[r2SCAN+rVV10 shifted to the HSE06 gap] KMgAsI6 (P312, No. 149): RI (long-wavelength limit) = 2.31, ε_inf = 5.32, index of refraction at 589 nm = 2.53, birefringence in the long-wavelength limit = 0.069, optical birefringence at 589 nm = 0.112, Vd = 6.8
[r2SCAN shifted to the HSE06 gap] K4Pu3ZrO12 (Im-3m): RI (long-wavelength limit) = 2.18, ε_inf = 4.76, index of refraction at 589 nm = 2.31, direct-transition absorption onset at α = 1 × 10⁴ cm⁻¹ = 2.76 eV, calculated optical absorption onset relative to Eg = 0.35 eV, direct-transition absorption onset at α = 10 × 10⁴ cm⁻¹ = 3.40 eV
[r2SCAN shifted to the HSE06 gap] LaCoN3 (P-1, No. 2): RI (long-wavelength limit) = 3.66, ε_inf = 13.4, index of refraction at 589 nm = 4.20, birefringence in the long-wavelength limit = 1.917, optical birefringence at 589 nm = 2.891, direct-transition absorption onset at α = 1 × 10⁴ cm⁻¹ = 1.19 eV
[r2SCAN+U+rVV10 shifted to the HSE06 gap] AgWCl6 (P-1, No. 2): RI (long-wavelength limit) = 2.47, ε_inf = 6.10, index of refraction at 589 nm = 2.50, birefringence in the long-wavelength limit = 0.155, optical birefringence at 589 nm = 0.359, direct-transition absorption onset at α = 1 × 10⁴ cm⁻¹ = 1.07 eV
[r2SCAN+U shifted to the HSE06 gap] DyFe2PaO8 (I-4m2, No. 119): RI (long-wavelength limit) = 2.34, ε_inf = 5.46, index of refraction at 589 nm = 2.83, birefringence in the long-wavelength limit = 0.320, optical birefringence at 589 nm = 1.011, direct-transition absorption onset at α = 1 × 10⁴ cm⁻¹ = 1.85 eV
[r2SCAN+rVV10 shifted to the HSE06 gap] K2PbCl2F2 (I4/mmm, No. 139): RI (long-wavelength limit) = 1.68, ε_inf = 2.81, index of refraction at 589 nm = 1.71, birefringence in the long-wavelength limit = 0.106, optical birefringence at 589 nm = 0.117, Vd = 26
[r2SCAN+U shifted to the HSE06 gap] Sr4Fe3WO12 (P4/mmm, No. 123): RI (long-wavelength limit) = 2.61, ε_inf = 6.82, index of refraction at 589 nm = 2.01, birefringence in the long-wavelength limit = 0.439, optical birefringence at 589 nm = 0.671, direct-transition absorption onset at α = 1 × 10⁴ cm⁻¹ = 1.20 eV
[r2SCAN shifted to the HSE06 gap] silver metavanadate (P21/m, No. 11): RI (long-wavelength limit) = 2.12, ε_inf = 4.49, index of refraction at 589 nm = 2.23, birefringence in the long-wavelength limit = 0.149, optical birefringence at 589 nm = 0.142, direct-transition absorption onset at α = 1 × 10⁴ cm⁻¹ = 3.02 eV
[r2SCAN shifted to the HSE06 gap] Ba2CuReO6 (R-3m, No. 166): RI (long-wavelength limit) = 2.73, ε_inf = 7.48, index of refraction at 589 nm = 2.91, birefringence in the long-wavelength limit = 0.100, optical birefringence at 589 nm = 0.877, direct-transition absorption onset at α = 1 × 10⁴ cm⁻¹ = 1.67 eV
[r2SCAN+U shifted to the HSE06 gap] Rb3CrV2O8 (P-3m1, No. 164): RI (long-wavelength limit) = 1.92, ε_inf = 3.70, index of refraction at 589 nm = 1.98, birefringence in the long-wavelength limit = 0.006, optical birefringence at 589 nm = 0.015, Vd = 24
[r2SCAN+rVV10 shifted to the HSE06 gap] YPSe2S2 (P-1): RI (long-wavelength limit) = 2.43, ε_inf = 5.92, index of refraction at 589 nm = 2.57, birefringence in the long-wavelength limit = 0.165, optical birefringence at 589 nm = 0.204, direct-transition absorption onset at α = 1 × 10⁴ cm⁻¹ = 2.97 eV
[r2SCAN shifted to the HSE06 gap] Tl4Pa3NbO12 (Im-3m, No. 229): RI (long-wavelength limit) = 2.35, ε_inf = 5.50, index of refraction at 589 nm = 2.44, Vd = 20, direct-transition absorption onset at α = 1 × 10⁴ cm⁻¹ = 3.89 eV, calculated optical absorption onset relative to Eg = 0.39 eV